DFT results

## LaMgGe (space group P4/nmm)
r2SCAN results
remark: metallic, and in good metals electrons carry most of the heat
Pugh's ductility index (B/G): 1.41
longitudinal sound velocity: 4.71 km s⁻¹
sound velocity v_T (shear mode): 2.84 km s⁻¹
Debye sound velocity v_D: 3.14 km s⁻¹
Debye temperature T_D: 321 K
κ_L,min: 0.68 W/m·K